Computed values

cubic Ni3Si (Pm-3m, #221), one F atom captured by the Si monovacancy, F coordinated by 12 Ni by RPBE on rescaled r²SCAN geometries (remark: not checked against measurements; it has a very soft mode at the vacancy, so its vibrations are rough) => Eb(F–vacancy) for interstitial F (positive = bound, incl. r²SCAN ZPE) 2.75 eV
a-Si3N4 with 4.3 NH2/nm² and 4.3 NH/nm², Si3H8 adsorbed, 1.16 nm² of surface per supercell by transition-state theory on r²SCAN+rVV10 (remark: not checked against measurements; one patch of a glass that a learned potential made; the slab has a lower form) => Arrhenius activation energy of molecular desorption at 250 °C 0.49 eV, lg(A/s⁻¹) for desorption of the undissociated molecule, T = 250 °C 17.1, common logarithm of k_des in s⁻¹ for the molecularly adsorbed species leaving intact at 150 °C 11.2, common logarithm of k_des in s⁻¹ for the molecularly adsorbed species leaving intact at 250 °C 12.4, common logarithm of k_des in s⁻¹ for the molecularly adsorbed species leaving intact at 350 °C 13.1
AlN, substitutional Ca on the Al site (CaAl), charge -1, atom: Al with 4 N at 1.82 to 1.91 Å, 3.2 Å from the defect by r²SCAN => QTAIM atomic charge of Al in the ground state 2.39 e, shift in the QTAIM atomic charge of Al from its value in the defect-free crystal -0.01 e
gaseous IrMe3⁻, doublet, anion of: trimethyliridium by ωB97X-D3(BJ) => zero-point energy 2.834 eV
gas-phase reaction Sc(acac)3 → Sc(CH3C(O)CHC(CH2)O)(acac) + Hacac, Hacac: acetylacetone (enol), acac: acetylacetonate by transition-state theory on ωB97M-V with Lindemann falloff (remark: this method missed its lab check on main-group rates; the saddle lies below the separated products) => log10(k_max / s⁻¹) at 300 °C in 100 Pa N2, with k_max an upper bound on the rate constant -7.0
Σ3(77-5)/(-1 -1 11)[1-10] asymmetric tilt GB in diamond cubic Si by GGA-PBEsol (remark: not checked against measurements; a lower structure may exist; may not be converged; may depend on the cell's size) => separation work 2.39 J/m2
oxygen vacancy containing two hydrogen atoms, low-density amorphous InGaZnO4, 5.53 g/cc, mean across sites by DD-PBE0 + transition-state theory with r²SCAN prefactors (remark: a learned potential made the glass; not checked against measurements) => log10(k/s⁻¹) of the lowest-barrier metal-to-metal H hop at 100 °C, q = 0 1.4, log10(k/s⁻¹) of the lowest-barrier metal-to-metal H hop at 250 °C, q = 0 4.7, log10(k/s⁻¹) of the lowest-barrier metal-to-metal H hop at 400 °C, q = 0 6.6
bare (110) face of tungsten, reaction Ru(EtCp)2 → Ru(EtCp)* + EtCp* (Ru(EtCp)2 = bis(ethylcyclopentadienyl)ruthenium) at a full inhibitor layer of acetic acid (bound by AcOH → C2H3O2* + ½ H2; 7.4 per nm²), less one molecule per cell,, 1.48 nm² of surface per supercell by r²SCAN+rVV10 (remark: not checked against measurements; from a constrained structure, not a true saddle; the inhibitors move aside, over an unknown barrier) => energy of the transition state with respect to the separated reactants 9.19 eV, activation energy from the adsorbed state 9.64 eV, ΔETS = ETS(with inhibitor) − ETS(without inhibitor), best site on each surface 12.60 eV
reaction of adsorbed Si3H8 with adsorbed Br to form adsorbed SiH3SiH2SiH2 and adsorbed HBr on the Si-terminated (111) surface of TiSi2 in the C54 structure by RPBE//rev-vdW-DF2 => barrier height from the separately adsorbed reactants 1.08 eV
Ru(0001) (clean surface), ordered monolayer of the phosphonic acid C11H25O3P (R-PO(OH)2 → RPO3H* + ½ H2, R = undecyl), surface density 3.17 molecules per nm², 1 in each cell by optB88-vdW on rev-vdW-DF2 geometries (remark: not checked against measurements; noisy by about 0.05 eV) => WF of the uncoated surface 5.32 eV
Al2O3 on the Ga-terminated (001) face of GaSb, Al atom (bonded to 5 O at 1.79 to 1.97 Å; 1.4 Å into the amorphous Al2O3 from the interface) in a stack by HSE (remark: one small model of the interface) => IAO-derived net atomic charge q(Al) in the ground state 1.29 e
decomposition of surface-bound CH2C(O)CHC(CH2)O to surface-bound CH2C(O)CHC(CH)O and H on Rh(111) with 3.0 coadsorbed I atoms per nm², slab area 1.01 × 10⁻¹⁴ cm² per cell by harmonic transition-state theory on r²SCAN+rVV10//rev-vdW-DF2 (remark: the same calculation in rev-vdW-DF2 missed its lab check on clean surfaces' barriers; the slab's lower magnetic state isn't used) => base-10 logarithm of the forward reaction rate constant in s⁻¹ at 200 °C 2.4, base-10 logarithm of the forward reaction rate constant in s⁻¹ at 300 °C 4.4, base-10 logarithm of the forward reaction rate constant in s⁻¹ at 400 °C 5.8, log10(k_rev/s⁻¹) at 300 °C, per site at unit coverages 6.8